α-cristobalite SiO2(101) with 4.9 single silanols per nm², Sb atom (in I2Sb; bonded to 2 I, and to O of the surface) of the adsorbed product of the step O-H* + SbI3 → O-SbI2* + HI, coverage 0.61 per nm² by r2SCAN ΔSCF on r2SCAN+rVV10 geometries (remark: not checked against measurements; the product may have lower forms; less sure, as electrons probably drifted into a level that the hole pulls down) → core-level Sb 3d5/2 binding-energy shift (relative to Sb bonded to 3 I in gaseous SbI3) -0.36 eV, final-state (screening) part of the Sb 3d5/2 shift (relative to Sb bonded to 3 I in gaseous SbI3) -0.33 eV